Relaxed structures from a DFT study of Al on Si's site next to Mg on Si's site in SiC (P63mc); 4H polytype, on the hexagonal site of Si and the quasi-cubic site of Si

They can include metastable forms, forms that only their symmetry keeps from distorting, and reference structures, such as a clean host or a free molecule. Many lattices were held, and may come from another functional. Learned potentials proposed many of the starting structures, and made any amorphous part.

A supercell with the defect (1 Al, 80 C, 1 Mg and 78 Si atoms, net moment 3 μB), relaxed in HSE06:
160
Lattice="-6.1558 10.6622 0 7.6948 -2.6655 -10.0772 -12.3116 -5.3311 0" pbc="T T T"
Si -1.533 -2.668 -10.075
Si -6.187 -0.035 -10.054
Si -3.048 -0.03 -10.05
C -6.155 -5.326 -8.19
C -3.076 -5.329 -8.189
C -7.702 -2.666 -8.192
C -4.612 -2.66 -8.192
C -1.535 -2.665 -8.185
C 1.536 -2.665 -8.192
C 4.616 -2.662 -8.189
C -9.238 -0.002 -8.192
C -6.169 -0.007 -8.162
C -3.061 -0.006 -8.158
C 0.003 0.001 -8.185
C 3.077 0 -8.188
C -10.774 2.667 -8.19
C -7.692 2.667 -8.194
C -1.538 2.667 -8.186
C 1.54 2.666 -8.186
C -6.154 5.331 -8.19
C -3.078 5.33 -8.193
C -0.001 5.332 -8.189
C -4.615 2.663 -8.092
Si -4.615 -6.217 -7.567
Si -3.076 -3.553 -7.56
Si 0 -3.56 -7.56
Si -6.157 -3.544 -7.576
Si -7.706 -0.892 -7.553
Si -4.616 -0.884 -7.555
Si 1.538 -0.891 -7.56
Si 4.615 -0.886 -7.565
Si -9.227 1.777 -7.574
Si -0.002 1.779 -7.558
Si 3.075 1.776 -7.559
Si -7.691 4.441 -7.563
Si -1.543 4.442 -7.561
Si 1.535 4.443 -7.56
Si -3.084 7.103 -7.574
Si -0.001 7.107 -7.566
Si -1.529 -0.893 -7.545
Si -6.15 1.782 -7.549
Si -3.081 1.782 -7.546
Si -4.617 4.437 -7.55
C -7.696 -6.216 -5.667
C -9.235 -3.554 -5.663
C -3.08 -3.551 -5.665
C -6.156 -3.527 -5.689
C -10.775 -0.887 -5.662
C -7.7 -0.886 -5.663
C -4.616 -0.878 -5.662
C -1.535 -0.89 -5.653
C 1.537 -0.889 -5.665
C -12.313 1.777 -5.669
C -9.222 1.772 -5.684
C -6.163 1.774 -5.651
C 0.001 1.778 -5.66
C -10.773 4.447 -5.668
C -7.694 4.443 -5.665
C -1.541 4.444 -5.661
C -4.62 4.451 -5.651
C -6.161 7.108 -5.663
C -3.094 7.101 -5.682
C -3.068 1.776 -5.647
Si -6.155 -5.306 -5.08
Si -10.763 2.662 -5.074
Si -1.549 7.992 -5.076
Si -7.698 -2.657 -5.049
Si -4.613 -2.652 -5.047
Si -1.54 -2.665 -5.037
Si -9.235 0.002 -5.045
Si -6.158 0.004 -5.038
Si -3.073 0.005 -5.035
Si 0.001 0.002 -5.037
Si 3.073 0.001 -5.043
Si -7.691 2.668 -5.04
Si -4.615 2.666 -5.045
Si -1.536 2.667 -5.035
Si 1.539 2.667 -5.039
Si -9.229 5.334 -5.044
Si -6.156 5.333 -5.037
Si -3.081 5.33 -5.04
Si -0.002 5.331 -5.041
Si -4.624 7.997 -5.045
C -9.244 -5.33 -3.157
C -7.699 -2.633 -3.167
C -4.606 -2.629 -3.165
C -9.22 -0.008 -3.157
C -14.03 2.56 -3.224
C -10.601 2.569 -3.223
C -7.674 2.666 -3.15
C -4.616 2.663 -3.151
C -9.225 5.334 -3.158
C -3.092 5.313 -3.151
C -12.311 5.582 -3.231
C -4.641 7.992 -3.154
C -10.773 -2.665 -3.148
C -12.311 -0.004 -3.147
C -6.154 0.004 -3.149
C -3.074 0.009 -3.147
C -0.003 0.001 -3.148
C -1.535 2.667 -3.145
C -6.156 5.331 -3.148
C -7.7 7.997 -3.147
Si -10.781 -4.441 -2.515
Si -7.739 -4.404 -2.505
Si -12.31 -1.781 -2.515
Si -9.241 -1.774 -2.512
Si -6.152 -1.768 -2.518
Si -3.068 -1.759 -2.514
Si -13.86 0.856 -2.509
Si -10.767 0.865 -2.508
Si -7.689 0.892 -2.517
Si -4.614 0.89 -2.519
Si -1.537 0.894 -2.517
Si -3.078 3.542 -2.517
Si -15.423 3.563 -2.51
Mg -12.315 3.598 -2.493
Si -9.201 3.566 -2.51
Si -6.142 3.557 -2.517
Si -7.688 6.223 -2.514
Si -4.62 6.217 -2.518
Si -10.725 6.268 -2.509
Si -6.168 8.89 -2.517
C -13.934 6.272 -0.659
C -10.683 6.275 -0.66
C -10.791 -4.443 -0.622
C -12.31 -1.775 -0.621
C -9.239 -1.763 -0.621
C -6.155 -1.777 -0.626
C -13.862 0.865 -0.62
C -10.759 0.874 -0.621
C -7.692 0.891 -0.623
C -4.618 0.889 -0.623
C -1.541 0.896 -0.623
C -3.081 3.546 -0.623
C -15.394 3.554 -0.621
C -9.226 3.556 -0.619
C -6.15 3.556 -0.621
C -7.674 6.22 -0.62
C -4.612 6.219 -0.625
C -9.222 8.908 -0.622
C -6.158 8.888 -0.623
C -12.311 3.465 -0.401
Si -10.773 -2.666 -0.003
Si -7.706 -2.665 -0.009
Si -12.308 -0.002 -0.001
Si -6.157 -0.004 -0.005
Si -3.076 0.009 -0.003
Si -0.008 0.002 -0.003
Si -7.69 2.666 0.001
Si -4.619 2.661 -0.001
Si -1.539 2.667 -0.003
Si -15.394 5.345 -0.009
Si -9.228 5.346 -0.005
Si -6.149 5.332 0
Si -3.087 5.318 -0.002
Al -12.309 5.387 -0.005
Si -10.758 8 -0.012
Si -7.696 7.997 -0.003
Si -4.623 7.995 -0.004

A supercell with the defect (1 Al, 80 C, 1 Mg and 78 Si atoms, net moment 1 μB), relaxed in HSE06:
160
Lattice="-6.1558 10.6622 0 7.6948 -2.6655 -10.0772 -12.3116 -5.3311 0" pbc="T T T"
Si -3.066 -5.326 -10.069
Si -4.617 -2.673 -10.073
Si -1.538 -2.669 -10.075
Si -3.08 -0.005 -10.074
C -9.244 -0.223 -8.288
C -10.999 2.693 -8.33
C -7.471 2.796 -8.278
C -6.244 -5.298 -8.229
C -2.997 -5.285 -8.213
C -7.703 -2.674 -8.197
C -4.617 -2.67 -8.184
C 1.536 -2.658 -8.19
C 4.58 -2.661 -8.195
C -1.532 -2.65 -8.185
C -6.153 0.001 -8.184
C -3.08 -0.002 -8.183
C -0.006 -0.001 -8.187
C 3.059 0.001 -8.189
C 1.53 2.645 -8.191
C -4.584 2.672 -8.187
C -1.536 2.66 -8.186
C -3.072 5.333 -8.188
C -0.014 5.312 -8.191
C -6.114 5.355 -8.189
Si -6.149 -3.562 -7.552
Si -3.063 -3.555 -7.561
Si 0.002 -3.537 -7.556
Si -4.613 -0.897 -7.554
Si -1.54 -0.887 -7.557
Si 1.53 -0.885 -7.559
Si 4.602 -0.883 -7.56
Mg -9.236 1.819 -7.553
Si -3.066 1.769 -7.553
Si -0.008 1.767 -7.556
Si 3.07 1.771 -7.555
Si -4.603 4.448 -7.554
Si -1.547 4.432 -7.557
Si -3.095 7.108 -7.558
Si -0.053 7.085 -7.556
Al -4.594 -6.186 -7.519
Si -7.672 -0.894 -7.54
Si -6.112 1.772 -7.542
Si 1.506 4.417 -7.547
Si -7.673 4.503 -7.549
C -7.695 -6.219 -5.663
C -9.235 -3.553 -5.663
C -6.158 -3.559 -5.661
C -3.08 -3.557 -5.662
C -10.773 -0.888 -5.659
C -7.697 -0.887 -5.658
C -4.621 -0.891 -5.662
C -1.542 -0.889 -5.663
C 1.537 -0.887 -5.665
C -12.313 1.777 -5.662
C -6.153 1.779 -5.656
C -3.077 1.776 -5.661
C -0.001 1.777 -5.663
C -7.692 4.447 -5.656
C -4.615 4.444 -5.661
C -1.539 4.442 -5.665
C -6.156 7.111 -5.663
C -3.08 7.109 -5.666
C -10.772 4.441 -5.56
C -9.23 1.784 -5.493
Si -6.147 -5.34 -5.025
Si -10.772 -2.664 -5.038
Si -7.693 -2.667 -5.041
Si -4.616 -2.67 -5.041
Si -1.544 -2.669 -5.044
Si -12.311 0.005 -5.036
Si -9.234 0.012 -5.018
Si -6.155 0.002 -5.035
Si -3.081 -0.003 -5.043
Si -0.002 0 -5.044
Si 3.081 0 -5.044
Si -13.848 2.668 -5.043
Si -10.768 2.673 -5.002
Si -7.698 2.67 -5.016
Si -4.614 2.668 -5.037
Si -1.538 2.668 -5.042
Si -9.241 5.327 -5.02
Si -6.156 5.333 -5.04
Si -3.074 5.334 -5.044
Si -4.616 7.998 -5.047
C -9.234 -5.329 -3.153
C -10.772 -2.666 -3.15
C -7.694 -2.664 -3.154
C -3.085 -0.004 -3.158
C -0.004 -0.001 -3.157
C -4.616 2.666 -3.151
C -1.539 2.669 -3.157
C -6.155 5.33 -3.152
C -3.073 5.331 -3.158
C -7.699 7.993 -3.156
C -4.615 7.995 -3.159
C -4.618 -2.668 -3.15
C -12.311 -0.002 -3.146
C -9.235 -0.014 -3.128
C -6.158 0 -3.149
C -13.85 2.665 -3.15
C -10.786 2.66 -3.107
C -7.681 2.674 -3.122
C -12.319 5.334 -3.132
C -9.224 5.333 -3.129
Si -10.774 -4.441 -2.53
Si -7.691 -4.437 -2.529
Si -12.31 -1.778 -2.518
Si -9.229 -1.78 -2.515
Si -6.154 -1.777 -2.523
Si -3.079 -1.779 -2.525
Si -13.847 0.888 -2.521
Si -10.771 0.884 -2.505
Si -7.697 0.89 -2.515
Si -4.619 0.89 -2.524
Si -1.55 0.892 -2.543
Si -15.387 3.553 -2.534
Si -12.314 3.557 -2.506
Si -9.234 3.552 -2.509
Si -6.15 3.557 -2.511
Si -3.079 3.556 -2.53
Si -10.771 6.218 -2.517
Si -7.692 6.219 -2.516
Si -4.614 6.213 -2.542
Si -6.16 8.878 -2.545
C -1.565 0.899 -0.659
C -4.616 6.198 -0.651
C -6.16 8.87 -0.657
C -10.778 -4.443 -0.634
C -12.31 -1.781 -0.622
C -9.224 -1.778 -0.629
C -6.149 -1.772 -0.626
C -13.849 0.889 -0.622
C -10.774 0.883 -0.61
C -7.695 0.889 -0.619
C -4.621 0.892 -0.627
C -15.388 3.553 -0.633
C -12.316 3.556 -0.609
C -9.235 3.553 -0.613
C -6.154 3.555 -0.617
C -3.085 3.558 -0.641
C -13.834 6.233 -0.635
C -10.768 6.221 -0.619
C -7.691 6.217 -0.62
C -9.232 8.885 -0.626
Si -0.025 -0.009 -0.071
Si -4.622 7.982 -0.059
Si -7.689 -2.657 -0.001
Si -6.159 0.003 -0.003
Si -3.086 0.001 -0.008
Si -13.851 2.663 0.001
Si -7.697 2.664 0.001
Si -4.618 2.668 -0.002
Si -1.549 2.668 -0.01
Si -15.385 5.338 -0.05
Si -12.306 5.332 0
Si -9.233 5.327 0
Si -6.157 5.327 -0.004
Si -3.077 5.327 -0.014
Si -10.771 7.996 -0.002
Si -7.697 7.991 -0.006
